r²SCAN+rVV10 gives tetragonal AgCu<sub>2</sub>TaSe<sub>4</sub> (#111) a shear modulus of 18 GPa and a Young's modulus E of 47 GPa.